Simulation summary

At the BEEF-vdW, on RPBE's structures level, the ScIn(101) surface (space group P4/mmm, #123) shows a COOH adsorption energy (BEEF-vdW) of -1.85 eV, a ΔΔE_ads(COOH − HCOO) calculated with BEEF-vdW of 1.38 eV and a HCOO adsorption energy (BEEF-vdW) of -3.24 eV.